W<sub>3</sub>Tc (Pm-3n), (210) surface / DFT (r2SCAN) / surface energy γ: 3.46 J/m2
cubic perovskite PbTiO<sub>3</sub>, (100) surface / DFT (r2SCAN) / surface energy γ: 0.76 J/m2